Calculated properties

At the r²SCAN level, zirconium beryllium boride (Zr₄BeB₇) (Cmm2) shows a bulk modulus B of 226 GPa.